Computed values

CH3OH(ads) → CH3O(ads) + H(ads) on acetylacetonate-covered Ru(0001) (2.5 ligands/nm²) (1.59 nm² cell, acac: acetylacetonate) was studied in RPBE//rev-vdW-DF2 (remark: any barrier to entering the layer is left out), where its saddle-point energy with respect to the gaseous reactant equals 1.68 eV.